DFT results

Q: What does scattering in proportion to the density of states in r2SCAN with spin-orbit coupling give for sulvanite Cu3NbS4 (P-43m) (temperature: 300, doping: 20)?
A: The Seebeck coefficient with 10²⁰ electrons per cm³ at 300 K, with scattering in proportion to the density of states is -184 μV/K and the Seebeck coefficient with 10²⁰ holes per cm³ at 300 K, with scattering in proportion to the density of states is 110 μV/K.